DFT results

At the r2SCAN level, La2PdPt4Sb3 (space group P-4m2) shows a plasma frequency ω_p of 3.49 eV, a square root of the mean-square Fermi velocity of 4.82 ×10⁵ m/s, a product of resistivity and mean free path of 20.1 ×10⁻¹⁶ Ω m², a plasma frequency along the direction where it is lowest of 1.90 eV, a highest plasma frequency ω_p in any direction of 4.05 eV and a ρ_0λ along the best axis of 14.9 ×10⁻¹⁶ Ω m². At the r2SCAN+rVV10 shifted to the HSE06 gap level, C3H8MgN2O6 (space group P212121) shows a long-wavelength index of refraction of 1.51, an ion-clamped dielectric constant of 2.28, a real refractive index (589 nm) of 1.52, a Δn (long-wavelength limit) of 0.025, a birefringence (λ = 589 nm) of 0.026 and an Abbe number of 60. According to r2SCAN, Sc2TiAuO (space group P4/mmm) has an elastic tensor component C11 of 252 GPa, an elastic tensor component C12 of 75.0 GPa, an elastic tensor component C13 of 84.1 GPa, an elastic tensor component C33 of 254 GPa, an elastic tensor component C44 of 65.2 GPa and an elastic tensor component C66 of 89.6 GPa. According to r2SCAN+rVV10, HfZr2Se6 (space group P-31m) has an electron effective mass in the ab plane of 0.42 m0 and an electron m* (∥ c) of 1.5 m0. At the r2SCAN+U+rVV10 level, C10H28Co2N2O18 (space group P-1) shows a cell volume per atom of 7.9 Å³/atom. According to r2SCAN+rVV10, Rb2NaMgCl5 (space group Cmc21) has a CBM effective mass of 0.44 m0. At the r2SCAN level, Ni5Zn4 (space group I4/mmm) shows an electric field gradient V_zz at Zn of 2.54 ×10²¹ V/m², a quadrupole asymmetry parameter for zinc of 0.86, a magnitude of the Zn quadrupole coupling constant of 7.48 MHz and a frequency of the uppermost Zn NQR line of 2.03 MHz. At the r2SCAN level, LaYSn6 (space group P4/mmm) shows an average QTAIM charge of La of 1.35 e, an average QTAIM charge of Y of 1.57 e and an average QTAIM charge of Sn of -0.49 e.